compound & symmetry & system & theory & remark & result \\
\hline
AgBiOSe & P4/nmm, #129 & biaxially strained by +3% in the (110) plane & DFT-r2SCAN & - & frequency of the lowest Γ-point optical mode (negative values denote imaginary frequencies) -39.65 cm^-1 \\
KSnP & P3m1, #156 & - & DFT-PBEsol & doubtful & average electronic part of the relative permittivity 9.209; direction-averaged n(0) 3.035 \\
Fe2Co3Ge & P-3m1 & - & DFT-HSE06 & - & shear sound speed (polycrystalline) 3.568 km s⁻¹; Debye temperature from elastic constants 519.3 K \\
CaSnP2O8 & C2/m & - & DD-RSH-CAM & - & calculated VBM–CBM gap 8.12 eV \\
Sr$_{2}$CdSb$_{2}$ & Cmc2$_{1}$, #36 & -0.5% [001] uniaxial strain & DFT-PBEsol & - & calculated VBM–CBM gap 0.57 eV \\
Ta$_{3}$PtB$_{4}$ & Pmmm, #47 & - & DFT-r2SCAN & - & ΔH$_{f}$ -0.73 eV/atom \\
YRhH$_{6}$ & R$\bar{3}$m, #166 & - & PET-MAD-S 1.6 (machine-learned potential) & - & frequency of the lowest Γ-point optical mode (negative values denote imaginary frequencies) 61.17 cm^-1 \\
TaVIr$_{2}$ & I$\bar{4}$m2, #119 & - & rMS-RPBEl & - & mean atomic volume 14.7 Å³/atom \\